{"compound": "Y2ScAu(010) surface", "space_group": "Imm2", "system": "12.7 Å thin film", "method": "LDA (VWN)", "calculated electronic band gap [eV]": 0.0}